{"formula": "lanthanum interstitial in hydrogenated SiCN glass, 21 at.% hydrogen", "case": "charge state +3, averaged over the lowest-energy site in each cell", "xc": "DFT (r2SCAN)", "remark": "this method missed its lab check; the glass is a bond-switching model; the guest binds to a flaw of the glass in some cells", "shortest interatomic distance from La [Å]": 2.33}